{"compound": "In₇P₂As₂Sb₃", "space_group": "R3m", "method": "PBEsol+D3", "heat of formation [eV/atom]": -0.10}